DFT results

* the gas-phase protolysis MoH2Cp2 + CH3OH → MoH(CH3O)Cp2 + H2: ωB97X-D3(BJ) reaction entropy ΔSr (298 K, 1 bar) -49.2 J/(mol K), zero-point energy correction to the reaction enthalpy -18.0 kJ mol⁻¹
* a-In–Ga–Zn–O with cation ratio In:Ga:Zn = 1:3:2, O atom (bonded to 2 Ga and 1 Zn; 2.78 Å from the defect) at an O vacancy holding one H (charge +1; as H on metal; the missing O was bonded to 2 Ga and 1 Zn; nearest metals Ga at 2.0 Å, Ga at 2.0 Å, Zn at 2.9 Å, Ga at 3.2 Å and Ga at 3.3 Å): HSE06 on r2SCAN geometries (remark: such values missed their lab check; a learned potential made the glass) C_Q(¹⁷O) 5.29 MHz
* the gas-phase reaction Zn(OMe)2 → Zn(OMe) + OMe: r2SCAN-D4//PBE0-D3(BJ) (remark: not checked against measurements) bond strength as the dissociation enthalpy at T = 298 K 318.6 kJ mol⁻¹
* a-In-Ga-O (cation ratio In:Ga = 1:1), O atom (bonded to 3 In and 1 Ga at 2.03 to 2.18 Å), quenched, defect-free, sample ID 4: r2SCAN with semicore states (remark: such values missed their lab check; a learned potential made the glass) C_Q(¹⁷O) 2.10 MHz
* gaseous SbHBr⁺, cation of: bromohydridoantimony: ωB97M-V//ωB97X-D3(BJ) 2S+1 (ground state) 1
* Cl replacing one Se atom in isolated 1L puckered SnSe: r2SCAN+rVV10 (remark: the same atoms are lower as another defect; such values missed their lab check) E(−/2−) - E_VBM 1.59 eV, E_CBM - E(−/2−) -0.20 eV, ε(-1/-2) − E_vac -3.06 eV, E(+/−) - E_VBM 1.04 eV, E_CBM - E(+/−) 0.34 eV, ε(+1/-1) − E_vac -3.61 eV
* a-In-Ga-O (cation ratio In:Ga = 1:5), Ga atom (neighbours O at 1.84, 1.88, 1.99, 1.99 and 2.05 Å; nearest metal Ga at 2.78 Å; 4.8 Å from the defect) at an O vacancy (charge +1; the missing O was bonded to 3 Ga; nearest metals Ga at 1.8 Å, Ga at 1.8 Å, Ga at 2.0 Å, Ga at 3.3 Å and Ga at 3.5 Å): HSE06 on r2SCAN geometries (remark: not checked against measurements; a learned potential made the glass; this method's Ga and In couplings were 30 to 70% too small in two measured radicals; the isotropic part lacks core polarization; this form is never the stable one in HSE06) A_iso(⁶⁹Ga) 39.4 MHz, smallest-magnitude principal value of the ⁶⁹Ga hyperfine tensor 36.4 MHz, principal ⁶⁹Ga HFCC (middle in magnitude) 36.6 MHz, ⁶⁹Ga hyperfine principal value (largest in magnitude) 45.2 MHz
* the gas-phase dissociative electron attachment e⁻ + ZrCl(OMe)2 → Zr(OMe)2⁻ + Cl: ωB97M-V//ωB97X-D3(BJ) (remark: not checked against measurements) 0 K thermochemical limit for the reaction 4.81 eV
* SiO₂ on polar GaN surfaces, O atom (bonded to 3 Si at 1.72 to 1.81 Å; 4.6 Å from the defect's centre; 3.0 Å into the amorphous SiO2 from the interface at the Ga face (0001) of GaN) at an O vacancy (charge +2; 1.2 Å into the amorphous SiO2 from the interface at the Ga face (0001) of GaN) in a stack: PBEsol ΔSCF on HSE06 geometries (remark: atoms' shifts narrowly missed their lab check; one small model of the interface; atoms move off their sites) oxygen 1s binding energy minus its average over the interior of the amorphous SiO₂ lacking the defect 2.40 eV, initial-state contribution to the O 1s core-level shift relative to the mean line position inside defect-free amorphous SiO₂ 2.93 eV, screening contribution to the O 1s binding-energy shift with respect to the average inside the a-SiO₂ without the defect -0.53 eV
* α-cristobalite SiO₂(101) surface with 4.9 single silanol groups per nm², band of the torsion of OH bonded to Si (one mode per cell) at the reacting site after the step O-H* + HfCl4 → O-HfCl3* + HCl, 1.6 nm² surface cell: GGA-PBEsol (remark: such values missed their lab check in r2SCAN+rVV10; the product may have lower forms) ν̃_harm 529 cm^-1
* gas-phase dissociative electron attachment e⁻ + HfCl2(OEt) → HfCl(OEt)⁻ + Cl: B2GP-PLYP-D3(BJ)//ωB97X-D3(BJ) (remark: not checked against measurements) 0 K thermochemical limit for the reaction 4.42 eV
* amorphous In-Ga-Zn oxide (In:Ga:Zn = 5:1:3), O atom (bonded to 3 In and 1 Zn; 3.32 Å from the defect) at an O vacancy (charge 0; the missing O was bonded to 3 In and 1 Zn; nearest metals In at 1.7 Å, In at 1.9 Å, Zn at 2.2 Å, In at 2.7 Å and In at 3.5 Å): HSE06 on r2SCAN geometries (remark: such values missed their lab check; a learned potential made the glass) C_Q(¹⁷O) -1.82 MHz